Calculated properties

| crystal | space group | system | functional | remark | effective mass of electrons [mₑ] |
|---|---|---|---|---|---|
| LiTiPtGa | F4̄3m, #216 | on the lattice of LiZrPtGa | r²SCAN | - | 0.82 |
| LaBi₂O₄Cl | P4/mmm, #123 | +1% biaxial strain in the (001) plane | HSE06 | - | 0.30 |
| La2NiHfO6 | R-3 | - | PBEsol | not the ground state; doubtful | 1.34 |
| RbCdCl₂Br | P4/mmm, #123 | +2% uniaxial strain along [001] | PBEsol | - | 0.21 |